With HSE06, we obtain for the (010) surface of CsLiPbSe2 in C2/m (9.0 Å film) an electron affinity of 1.41 eV.
With HSE06, we obtain for a (001) film of HfIn2 (about 13 Å thick, with Al for the outermost In) an E_vac − E_F of 3.98 eV.
With vdW-DF-C09, we obtain for NiSbO4 in I41md a total magnetic moment per atom of 0.16 Bohr magnetons per atom.
With PET-OMat-S (machine-learned potential), we obtain for TiVWFe7Co2 in Cm a compression modulus of 114 GPa.
With r2SCAN, we obtain for PtAg4Cu3 in Pmmm, #47 an electronic density of states near the Fermi level (within about 0.4 eV) of 0.260 states/eV per atom.
Calculations on a (010)-oriented surface of Na3Sr2CaSb2Bi in Amm2, #38 (slab thickness = 20.9 Å) with AM05 (remark: doubtful: it includes the strain energy of another functional's geometry) yield a surface energy of 0.68 J m⁻².
Calculations on Sr substituting for Mo (Sr(Mo)) in MoAl5 in C2/c, #15 (1 out of 6) with r2SCAN yield an electronic density of states near the Fermi level (within about 0.4 eV) of 0.290 states/eV per atom.
Calculations on a neutral Sn interstitial in BaCuSn in P63/mmc (24-atom cell, from the pure elements) with PET-MAD-S 1.6 (machine-learned potential) (remark: doubtful: a label or description may not fit the structure that was computed) yield an energy of formation of -0.46 eV.
Calculations on VS3 in P-1, #2 with vdW-DF2 (remark: doubtful: it includes the strain energy of another functional's geometry) yield a ΔE_f of -0.71 eV atom⁻¹.
Calculations on a neutral missing Ga atom (v(Ga)) in ScHfPd4Ga2 in P-6m2, #187 (32-atom supercell, elemental reference states) with SevenNet-l3i5 (machine-learned potential) yield an energy of formation of 1.70 eV.
Calculations on In2Sb4Te9 in Cm, #8 with MACE-MPA-0+D3(BJ) (machine-learned potential) (remark: without LO-TO splitting) yield an ω_max(Γ) of 169 cm⁻¹.
With r2SCAN+rVV10, we obtain for BaY2Ag3 in P4/mmm (remark: doubtful: it includes the strain energy of another functional's geometry) a ΔE_f of -0.27 eV atom⁻¹.
Calculations on Rb substituting for Ba (Rb(Ba)) in Ba2ZnSi2O7 in C2/c, #15 (x_Rb = 12.5%) with mBEEF yield a total spin moment m_s of the cell of 0.999 μB and a maximum spin magnetic moment on a single atom of 0.113 μB.
Calculations on a neutral La-on-Cu antisite (8-fold site) in LaCu4Ga6 in P-6m2 (33-atom cell) with optB88-vdW yield an electronic density of states near the Fermi level (within about 0.4 eV) of 0.330 states/eV per atom.
Calculations on a freestanding sheet of ordered HfSe1.25Te0.75 in Pm, #6 (thickness of 2 layers) with LDA yield an E_vac − E_F of 5.20 eV.
Calculations on As substituting for Si (8-fold site) in Sr3Si5 in P31m (1 in 15) with r2SCAN yield an electronic density of states near the Fermi level (within about 0.4 eV) of 0.319 states/eV per atom.
With HSE06, we obtain for the (11-20) surface of NiAs-type AlP in P63/mmc (10.7 Å film) a calculated E_gap of 0.00 eV. As measured, bulk AlP (phase not stated) has a band gap of 2.45 eV (approximate).
Calculations on Nb3FeNi in Fmmm, #69 with GAM yield an electronic density of states near the Fermi level (within about 0.4 eV) of 1.208 states/eV per atom.
With TASK, we obtain for a (100)-oriented surface of Ag2Te2Se in C2/m, #12 (slab thickness = 13.8 Å) an electronic density of states near the Fermi level (within about 0.2 eV) of 0.366 states/eV per atom.
With r2SCAN, we obtain for the (11-20) surface of MoRhCo2 in P3m1 (8.0 Å film) a mean distance to the closest neighbouring atom of 2.459 Å, a slab thickness between the outermost nuclei of 6.747 Å and a min. internuclear distance of 2.347 Å.
With PBEsol, we obtain for YZrZn2 in Fm-3m an electronic density of states near the Fermi level (within about 0.4 eV) of 0.901 states/eV per atom.
With r2SCAN, we obtain for ordered Ta0.5Nb0.5Au2 in Cmmm, #65 a compression modulus of 203 GPa.
With SOGGA, we obtain for Sb substituting for Ge in LaZn2GaGe in Cmme (1 in 6) (remark: doubtful: it includes the strain energy of another functional's geometry) a ΔE_sub of 0.61 eV.
With PBEsol, we obtain for HfSiC2 in Pmc2_1, #26 (remark: without LO-TO splitting) an ω_max(Γ) of 851 cm⁻¹.